Computed values

- orthorhombic Pt₂Co (space group Immm): HSE12s theoretical band gap 0.00 eV
- rhombohedral NbLi₃S₃Te (space group R3m), +2% (0001) biaxial strain, out-of-plane dimension fixed: HSE06 hybrid DFT theoretical band gap 3.12 eV
- monoclinic MoOBr₂I₂ (space group C2/m): HSE06 hybrid DFT theoretical band gap 0.00 eV
- trigonal AlB₇N₈ (space group P3m1), -1% equibiaxial strain in (0001): HSE06 hybrid DFT theoretical band gap 4.42 eV
- rhombohedral AlLiO₂ (space group R3̄m): r2SCAN meta-GGA theoretical band gap 4.58 eV
- CrVO4-type VInO₄, sheared by +1.5% between the [010] and [001] axes: SOGGA11-X theoretical band gap 6.99 eV
- orthorhombic Sn₃Si₆C (space group Imm2), +1% equibiaxial strain in (001): HSE12s theoretical band gap 0.00 eV
- hexagonal RbBrF₂ (space group P6₃/mmc), sheared by +2.25% between the [0001] and [11̄00] axes: vdW-DF3-opt2 theoretical band gap 2.63 eV
- orthorhombic Hg₄Br₃Cl₃I₂ (space group Fmm2): PBEsol+D3(BJ) theoretical band gap 0.96 eV
- tetragonal Ga₂AgZr (space group P4/mmm): BEEF-vdW theoretical band gap 0.00 eV
- monoclinic Tl₂AgRbBrCl₃ (space group Pm): RS-DDH theoretical band gap 4.57 eV
- orthorhombic AlLaO₃ (space group Imma): r2SCAN+rVV10 theoretical band gap 4.19 eV [experiment: AlLaO3 (perovskite, R-3c): band gap 5.6 eV]
- tetragonal Y₂SiS (space group P4/mmm), in the unit cell of Y₂SiSe: HSEsol theoretical band gap 0.00 eV
- trigonal TlCsTe (space group P3m1): DFT (PBEsol) theoretical band gap 1.56 eV
- BaRh2GeAs (space group I4mm): r2SCAN+SOC theoretical band gap 0.00 eV
- In2Ge2S7 (space group Fd-3m): MN12-SX theoretical band gap 0.00 eV
- delafossite CuLaO₂, under uniaxial strain of +3% in the [112̄0] direction: SCAN0 theoretical band gap 4.67 eV
- MgInAlSe4 (space group I-4): HSE03 theoretical band gap 2.62 eV
- monoclinic GaY₄N₅ (space group C2/m): HSE06 hybrid DFT theoretical band gap 1.58 eV
- trigonal MoV₃Se₂Te₆ (space group P3m1): HSE06 hybrid DFT theoretical band gap 0.00 eV
- orthorhombic Ga₄AlAs₂Bi₃ (space group Imm2), in the unit cell of Ga₄AlAs₂Sb₃: HSE06 hybrid DFT theoretical band gap 0.00 eV
- SiGe (space group Imm2), -0.8% biaxial strain in the (001) plane: GW (G0W0@r2SCAN) theoretical band gap 0.60 eV [experiment: Si0.5Ge0.5 (alloy, amorphous): optical gap 1.45 eV (film, hydrogenated a-Si,Ge:H, about 50 at.% Ge, glow discharge, Tauc plot)]
- rhombohedral NiRu₃Hf₂ (space group R3̄m): vdW-DF3-opt1 theoretical band gap 0.00 eV
- Ir6Zn3Al2Ga (space group Immm), +1.2% shear strain between [001] and [010]: HSE06 hybrid DFT theoretical band gap 0.00 eV